According to PBEsol, WSeO6 (space group Pmm2) has a calculated Eg of 0.00 eV. According to PBEsol, Ni2GaBi (space group Pmc21) has a D(E) averaged from about 0.2 eV below to about 0.2 eV above EF of 0.344 states/eV per atom. According to PBEsol, MgCu2-type SrAl2 (space group Fd-3m) has a D(E) averaged from about 0.2 eV below to about 0.2 eV above EF of 0.504 states/eV per atom, an arithmetic mean of the Voigt and Reuss shear moduli of 39.90 GPa, a VRH Young's modulus of 95.17 GPa, a second-order elastic constant C11 of 101.5 GPa, a second-order elastic constant C12 of 26.69 GPa and a second-order elastic constant C44 of 41.67 GPa. According to PET-OMat-S (machine-learned potential), monoclinic BaBiO3 (space group C2/m) (+2.25% shear strain between [100] and [010]) has an E_strain of 0.965 meV per atom and a shear stress component of 0.857 GPa.